| crystal | theory | remark | log10 of the forward rate constant in s⁻¹ (200 °C) | log10 of the forward rate constant in s⁻¹ (300 °C) | log10 of the forward rate constant in s⁻¹ (400 °C) | log10 of the backward rate constant in s⁻¹ (300 °C, per site at unit coverages) |
|---|---|---|---|---|---|---|
| NH_ads → H_ads + N_ads on the (110) surface of tungsten | harmonic transition-state theory on rev-vdW-DF2 | this method missed its lab check on barriers | 1.7 | 3.7 | 5.2 | 0.8 |